DFT results

K₄MgCdSn₂(11-20) surface in P-6m2, 10.4-Å-thick slab
functional: r2SCAN+rVV10
calculated min. direct gap: 0.301 eV

InAlPSb(11-20) surface in P3m1, 6.3-Å-thick slab
functional: PBEsol
calculated min. direct gap: 0.582 eV